First-principles data

With PET-OMAD-S (machine-learned potential), we obtain for BaMgGa3 (I-4m2) a shear modulus (Hill average) of 27.01 GPa, a Young's modulus (Hill average) of 66.81 GPa, an elastic constant C11 of 67.81 GPa, an elastic constant C12 of 29.38 GPa, an elastic constant C13 of 29.14 GPa and an elastic constant C33 of 69.77 GPa. With PET-OMat-S (machine-learned potential), we obtain for hexagonal Ca3Ag3PSb2 (P-62m) a shear modulus (Hill average) of 31.70 GPa, a Young's modulus (Hill average) of 78.78 GPa, an elastic constant C11 of 97.83 GPa, an elastic constant C12 of 31.36 GPa, an elastic constant C13 of 29.06 GPa and an elastic constant C33 of 85.80 GPa. Calculations on monoclinic BaSeS (Cc) with optB88-vdW yield a shear modulus (Hill average) of 12.68 GPa, a Young's modulus (Hill average) of 33.96 GPa, a highest zone-centre vibration of the computed cell of 314.9 cm⁻¹, an energy of mixing from BaS2 and BaSe2 in the C2/c structure of 19.02 meV/atom, a Poisson's ratio (Hill average) of 0.339 and a longitudinal speed of sound in a polycrystal of 3.499 km/s. With DFT-PBEsol, we obtain for orthorhombic BaH2TeO2F4 (Pmn21) a shear modulus (Hill average) of 18.39 GPa, a Young's modulus (Hill average) of 48.05 GPa, a Poisson's ratio (Hill average) of 0.306, a longitudinal speed of sound in a polycrystal of 3.748 km/s and a transverse speed of sound in a polycrystal of 1.980 km/s.